{"compound": "BN", "space_group": "F-43m", "system": "recoiling N atom, bonded to 4 B, 184-atom cell at 0 K, kicked along [0.75 0.4 1], 54° from pointing at a bonded neighbour, on a line that passes 0.9 Å from the N atom 2.4 Å ahead, one trajectory after a recoil of 32.6 eV", "method": "r2SCAN molecular dynamics", "final number of boron vacancies (V_B)": 0.00, "final number of nitrogen vacancies (V_N)": 1, "number of surviving interstitials, off-site atoms and antisites": 2, "like-atom replacement count": 0.00, "final displacement of the primary knock-on atom [Å]": 2.2}